Simulation summary

crystal & system & theory & d$_{TS}$(C-H), breaking bond [Å] & modulus of the imaginary harmonic frequency of the transition structure on a rigid slab [cm-1] & net charge on the adsorbate at the saddle point (Bader partitioning) [e] & ZPE correction to E$_a$,fwd [eV] \\
\hline
reaction Ru(PhEt)* → Ru(cyclo[C(CHCH3)CHCHCHCHCH])* + H* on Ru(0001) & PhEt: ethylbenzene & rev-vdW-DF2 & 1.61 & 875 & 0.00 & -0.19 \\